We ran PBE on Ni2MnIn(110) (Fm-3m, no. 225) (t_film = 4.3 Å) and found that its density of states N(E) averaged over approximately E_F ± 0.2 eV is 0.669 states/eV per atom and its spin polarization P close to the Fermi level is -15.15 %.
We ran PBEsol on a Pb dopant on a Sc site (Pb_Sc) in YScGaN3 (P3m1, no. 156) (1-in-4 replacement) and found that its cell length a is 3.264 Å, its cell parameter along the c axis is 7.775 Å, its average distance from the dopant site to its 6 nearest neighbors is 2.375 Å and its change in average atomic volume is 3.229 %.
When a neutral Si-on-C antisite (site 3 of 4) in Ge5Si3C4 (Pm) (24-atom cell, from the pure elements) is calculated with PET-OMat-S (machine-learned potential), the defect formation energy is 0.8 eV.
We ran MEAM (force field) on D03 triiron aluminide(110) (t_film = 6.0 Å) and found that its E_surf is 2.1 J m⁻².
When a neutral In vacancy defect (v_In) (site 2 of 2) in Sc3In2AlN6 (P4mm, no. 99) (48-atom host supercell, chemical potentials taken from the elemental phases) is calculated with PBE (remark: doubtful), the defect formation energy is 4.1 eV.
We ran SevenNet-l3i5+D3(BJ) (machine-learned potential) on a neutral Hf vacancy defect (v_Hf) in ferroelectric orthorhombic hafnium(IV) oxide (24-atom cell, Hf-rich growth conditions) and found that its defect formation energy is 16.7 eV.
We ran LDA on ordered GaP0.5Sb0.5(11-20) (R3m, no. 160) (t_film = 4.0 Å) and found that its E_surf is 0.6 J m⁻².
We ran PBE on WZ indium monophosphide(11-20) (t_film = 14.7 Å) and found that its avg. NN distance r_NN is 2.556 Å, its slab thickness d between the centres of the outermost atoms is 13.02 Å and its separation of the closest pair of atoms is 2.514 Å.
When ordered Ga0.8Al0.2P (Imm2, no. 44) is calculated with r2SCAN, the cell length a is 3.860 Å, the b is 19.30 Å, the cell parameter along the c axis is 5.456 Å, the ρ is 3.765 g/cc, the avg. NN distance r_NN is 2.361 Å and the separation of the closest pair of atoms is 2.360 Å.
When a neutral Se antisite on the Sn site (Se_Sn) in a sheet of SnSSe (in-plane strain ε_xx = ε_yy = +2.4%, 36 atoms per cell) is calculated with PBEsol (remark: doubtful), the electron affinity χ is 5.1 eV.
When zinc-blende copper monochloride(110) (F-43m, no. 216) (t_film = 9.4 Å) is calculated with r2SCAN, the avg. NN distance r_NN is 2.265 Å, the slab thickness d between the centres of the outermost atoms is 8.010 Å and the separation of the closest pair of atoms is 2.227 Å.
When a neutral Zn vacancy defect (v_Zn) in MgZn2O3 (P-3m1, no. 164) (24-atom supercell under +3% (0001) biaxial strain ({111} of the parent cubic lattice), pure-element chemical potentials) is calculated with PBE (remark: doubtful: it includes the strain energy of another functional's geometry), the defect formation energy is 4.4 eV.